{"formula": "FrNa2SbS4", "sg": "I-42m, #121", "case": "Si_Sb defect, sublattice concentration 1/4", "xc": "hybrid DFT (HSE06)", "remark": "doubtful: it includes the strain energy of another functional's geometry", "ΔE_sub [eV]": -0.25}
{"formula": "Sc3VO7", "sg": "C2221, #20", "case": "Mo_V defect, sublattice concentration 1/4", "xc": "DFT (r2SCAN)", "net μ_spin per cell [Bohr magnetons]": 1, "max. atomic spin moment ms [Bohr magnetons]": 0.435}
{"formula": "InAl4As2Sb3", "sg": "R3m, #160", "case": "S_As defect (site 1 of 2), 12.5% S doping", "xc": "DFT (r2SCAN)", "remark": "doubtful: the moment doesn't fit the electron count, so bands are partly filled on this k-mesh", "net μ_spin per cell [Bohr magnetons]": 0.567, "max. atomic spin moment ms [Bohr magnetons]": 0.063}
{"formula": "Pt7Al", "sg": "Fm-3m", "xc": "DFT (r2SCAN)", "density of states N(E) averaged over approximately EF ± 0.4 eV [states/eV per atom]": 0.939}
{"formula": "Co2PtAl3", "sg": "P4/mmm, #123", "case": "(110) surface plane, 7.9 Å thick layer", "xc": "DFT (r2SCAN)", "density of states N(E) averaged over approximately EF ± 0.2 eV [states/eV per atom]": 0.403, "spin polarisation in the vicinity of the Fermi level [%]": -29.31, "max. atomic spin moment ms [Bohr magnetons]": 1.219}
{"formula": "Ti2Rh4Ni2B", "sg": "I4/mmm", "case": "(101) surface, 17.7 Å film", "xc": "DFT (r2SCAN)", "mean nearest-neighbor separation [Å]": 2.123, "slab thickness d between the centres of the outermost atoms [Å]": 15.55, "minimum distance between any two atoms [Å]": 1.906}
{"formula": "CdHg3Se2Te2", "sg": "R3m, #160", "case": "(11-20) surface plane, 4.5 Å thick layer", "xc": "MACE-MPA-0 (machine-learned potential)", "specific surface energy [J/m2]": 0.09}
{"formula": "Nb2Mo", "sg": "I4/mmm, #139", "case": "(001) surface plane, 4.9 Å thick layer", "xc": "WC", "remark": "doubtful: it includes the strain energy of another functional's geometry", "specific surface energy [J/m2]": 2.67}
{"formula": "MgHgZnS3", "sg": "Imm2", "xc": "DFT (PBEsol)", "G_Hill [GPa]": 20.68, "VRH-averaged elastic modulus E [GPa]": 56.08, "isotropic Poisson ratio (VRH)": 0.356, "longitudinal sound speed in the polycrystalline material [km/s]": 4.389, "polycrystalline transverse sound velocity [km/s]": 2.078}
{"formula": "Cd2SeTe", "sg": "Pmn21", "case": "(100) surface, 8.9 Å film", "xc": "HSE06@PBE", "ionization energy [eV]": 5.98}
{"formula": "ScAgSe2", "sg": "P-421m, #113", "case": "Cl_Se defect, sublattice concentration 1/16", "xc": "DFT (PBEsol)", "remark": "doubtful: the moment doesn't fit the electron count, so bands are partly filled on this k-mesh", "net μ_spin per cell [Bohr magnetons]": 0.576, "max. atomic spin moment ms [Bohr magnetons]": 0.069}
{"formula": "Ti4AuC2As", "sg": "P-6m2, #187", "case": "(11-20) surface plane, 6.2 Å thick layer", "xc": "DFT (r2SCAN)", "mean nearest-neighbor separation [Å]": 2.171, "slab thickness d between the centres of the outermost atoms [Å]": 5.550, "minimum distance between any two atoms [Å]": 1.970}
{"formula": "Sc3Rh4Ga", "sg": "R-3m, #166", "case": "Cu_Rh defect (8-fold site), sublattice concentration 1/16", "xc": "r2SCAN+SOC", "ΔE_sub [eV]": 1.84}
{"formula": "AlPSiS", "sg": "P3m1, #156", "case": "2D slab, 1L", "xc": "HSE06+D3", "remark": "doubtful", "electron affinity (EA) [eV]": 4.13}
{"formula": "ZrRhAs", "sg": "F-43m, #216", "case": "(110) surface plane, 8.5 Å thick layer", "xc": "DFT (LDA)", "electron affinity (EA) [eV]": 4.08}
{"formula": "InAl3B2As6", "sg": "P1, #1", "case": "Ge_B defect (site 1 of 2), sublattice concentration 1/4", "xc": "DFT (PBEsol)", "ΔE_sub [eV]": -1.24}
{"formula": "ilmenite NiTiO3", "sg": "R-3", "case": "Cu substituting for Ni, 25% Cu", "xc": "DFT (r2SCAN)", "remark": "not the ground state", "unit-cell edge length a [Å]": 5.028, "lattice constant c [Å]": 13.74, "average of the 6 shortest interatomic distances from the doping site [Å]": 2.083, "per-atom volume change ΔV/V0 [%]": 0.277}
{"formula": "rhombohedral perovskite LaNiO3", "case": "vanadium dopant on a Ni site, 12.5% V doping", "xc": "DFT (PBEsol)", "spin polarisation in the vicinity of the Fermi level [%]": -8.01, "net μ_spin per cell [Bohr magnetons]": 3.349, "max. atomic spin moment ms [Bohr magnetons]": 0.774}
{"formula": "RuPtNi3Al5", "sg": "P4mm, #99", "case": "(110) surface plane, 4.2 Å thick layer", "xc": "DFT (r2SCAN)", "remark": "doubtful", "density of states N(E) averaged over approximately EF ± 0.2 eV [states/eV per atom]": 0.565}
{"formula": "MoAl2", "sg": "Cmcm, #63", "xc": "SCAN+rVV10", "density of states N(E) averaged over approximately EF ± 0.2 eV [states/eV per atom]": 0.268}
{"formula": "Ti5Ir3", "sg": "P4/mmm, #123", "case": "Mg_Ti defect (site 3 of 3), sublattice concentration 1/20", "xc": "DFT (PBEsol)", "ΔE_sub [eV]": 1.41}
{"formula": "Ti2Ag", "sg": "I4/mmm", "xc": "EAM (force field)", "volume [Å³ per atom]": 17.9}
{"formula": "Ti2N2O", "sg": "P1, #1", "xc": "DFT (PBEsol)", "remark": "doubtful: it relaxed to a cell whose proportions differ from the given one's by over 8%", "theoretical largest energy gap near the Fermi level [eV]": 1.069, "theoretical gap between the highest occupied and lowest unoccupied levels [eV]": 1.069}
{"formula": "Co4NiCu", "sg": "P-6, #174", "xc": "DFT (r2SCAN)", "density of states N(E) averaged over approximately EF ± 0.4 eV [states/eV per atom]": 0.802, "spin polarisation in the vicinity of the Fermi level [%]": -65.44, "max. atomic spin moment ms [Bohr magnetons]": 1.978}